First-principles data

At the optB88-vdW//rev-vdW-DF2 level, Rh(EtCp)(CO)2 adsorbed on Rh(111) precovered with 5.7 NH per nm² (cell cross-section 1.57 nm^2) (remark: the same calculation in rev-vdW-DF2 missed its lab check on clean surfaces) shows an adsorption energy (negative if bound) of -2.54 eV.
According to RPBE//rev-vdW-DF2, adsorbed HCHO on Mo(110) with preadsorbed F at 10.7 atoms/nm² (cell cross-section 1.12 nm^2) (remark: the same calculation in rev-vdW-DF2 missed its lab check on clean surfaces; the layer rearranges into a higher form than its reference, and a lower one may exist; the layer has a lower arrangement that the search missed) has an adsorption energy (negative if bound) of -1.27 eV and a change in adsorption energy from the clean surface (positive if weaker) of 0.30 eV.